[r2SCAN] orthorhombic Ag2BiCs4P (space group No. 38), neutral Va_Bi, 32 atoms per supercell, pure elements as reference: E_f = 3.2 eV
[HSE06] triclinic La2O7Si2 (space group No. 1), Se_O (site 1 of 14), 1 out of 28: theoretical largest eigenvalue gap in the neighborhood of the Fermi level = 4.943 eV, theoretical E_LUMO − E_HOMO = 4.943 eV
[HSE06] tetragonal ScV4Al8 intermetallic (space group No. 139), Si_Al (10-fold site), 1 out of 16: average DOS within approximately ±0.4 eV of the Fermi level = 0.359 states/eV per atom
[HSE06] tetragonal Y5RhAu4 intermetallic (space group No. 123), (110) surface, thickness t = 10.0 Å: E_vac − EF = 3.4 eV
[r2SCAN+rVV10] 6R-S2Ta (space group No. 160), Ca_Ta (site 2 of 2), 1 out of 8: energy of substitution = 1.2 eV
[SevenNet-0 (machine-learned potential)] rhombohedral YNi4ZnSn2 intermetallic (space group No. 166), (11-20) surface, thickness t = 6.3 Å: specific surface energy = 1.1 J/m²
[MS2] monoclinic ordered W0.5Mo0.5SeTe (space group No. 8), free-standing 2D crystal, 3-layer (remark: doubtful): ionization potential = 5.0 eV
[optB88-vdW] ThSi2-type Si2Y, As_Si, 1 out of 20 (remark: doubtful: it includes the strain energy of another functional's geometry): energy of substitution = 0.0 eV
[PBEsol] Sr5Au4Ge (space group P4/mmm), (101) surface, 11.0 Å film (remark: doubtful): average DOS within approximately ±0.2 eV of the Fermi level = 0.642 states/eV per atom
[vdW-DF-C09] hexagonal rubidium lutetium oxide (RbLuO2) (space group No. 194): theoretical band gap Eg = 3.4 eV
[PET-OMat-S (machine-learned potential)] Sr2MgIn2 (space group P4/mbm) (remark: without LO-TO splitting): ω_max(Γ) = 158 1/cm
[PBEsol] tetragonal RhPtNiAl3 intermetallic (space group No. 99), Fe_Al (14-fold site), 8.33% Fe-doped: average DOS within approximately ±0.4 eV of the Fermi level = 0.476 states/eV per atom, degree of spin polarisation around EF = -15.35 %, net spin magnetisation per cell = 3.173 μB, maximum site-projected spin moment = 2.868 μB